First-principles data

Ag5(SeO4)F2 in Amm2 | r2SCAN meta-GGA | field gradient Vzz (Se): 0.60 ×10²¹ V/m² | field gradient's asymmetry (Se): 0.77 | field gradient Vzz (F): 2.34 ×10²¹ V/m² | field gradient's asymmetry (F): 0.86
TlTa(PO4)2 in P-3m1 | r2SCAN meta-GGA | field gradient Vzz (Tl): 7.29 ×10²¹ V/m² | field gradient's asymmetry (Tl): 0.00 | field gradient Vzz (Ta): 2.20 ×10²¹ V/m² | field gradient's asymmetry (Ta): 0.00 | quadrupole coupling size (Ta): 169 MHz | highest NQR line (Ta): 36.2 MHz
HfAuAl in P-62m | r2SCAN meta-GGA | field gradient Vzz (Hf): 16.1 ×10²¹ V/m² | field gradient's asymmetry (Hf): 0.99 | quadrupole coupling size (Hf): 1315 MHz | highest NQR line (Hf): 252 MHz | field gradient Vzz (Al): -0.82 ×10²¹ V/m² | field gradient's asymmetry (Al): 0.23
K2NaO(NO2) in I4cm | r2SCAN meta-GGA | field gradient Vzz (K): -6.13 ×10²¹ V/m² | field gradient's asymmetry (K): 0.30 | quadrupole coupling size (K): 8.94 MHz | highest NQR line (K): 4.54 MHz | field gradient Vzz (Na): -5.16 ×10²¹ V/m² | field gradient's asymmetry (Na): 0.00
TlInGe2Cl8 in P-1 | r2SCAN+rVV10 | field gradient Vzz (Tl): 9.35 ×10²¹ V/m² | field gradient's asymmetry (Tl): 0.75 | field gradient Vzz (In): -20.7 ×10²¹ V/m² | field gradient's asymmetry (In): 0.13 | quadrupole coupling size (In): 387 MHz | highest NQR line (In): 64.4 MHz
triplite manganese(II) phosphate fluoride | r2SCAN+U | field gradient Vzz (P): 0.43 ×10²¹ V/m² | field gradient's asymmetry (P): 0.72 | field gradient Vzz (F): 3.05 ×10²¹ V/m² | field gradient's asymmetry (F): 0.40
AuIn in Cmcm | r2SCAN meta-GGA | field gradient Vzz (In): 3.51 ×10²¹ V/m² | field gradient's asymmetry (In): 0.39 | quadrupole coupling size (In): 65.6 MHz | highest NQR line (In): 10.8 MHz
CsRb2K3Cl6 in C2/m | r2SCAN+rVV10 | field gradient Vzz (Cs): -3.77 ×10²¹ V/m² | field gradient's asymmetry (Cs): 0.67 | quadrupole coupling size (Cs): 0.313 MHz | highest NQR line (Cs): 0.064 MHz | field gradient Vzz (Rb): -1.77 ×10²¹ V/m² | field gradient's asymmetry (Rb): 0.29